NaSr₂LaTi₄O₁₂ [P4̄2m], +1.6% biaxial strain in the (001) plane by HSE03 → theoretical bandgap energy 3.01 eV
SrCa₆Cd [P4/mmm], -1.6% biaxial strain in the (001) plane by DFT-PBEsol → theoretical bandgap energy 0.00 eV
zirconium(IV) iodide [P2/c], at 6 GPa by HSE06@PBE → theoretical bandgap energy 1.91 eV
KHfAsCl2 [P-6m2] by GW (G0W0 from PBE) → theoretical bandgap energy 1.72 eV